With r²SCAN+rVV10, we obtain for ScSbS$_3$ (Pnma) a formation energy per atom of -1.27 eV atom⁻¹.
With r2SCAN, we obtain for BaAg$_2$SiS$_4$ (I222) a formation energy per atom of -1.07 eV atom⁻¹.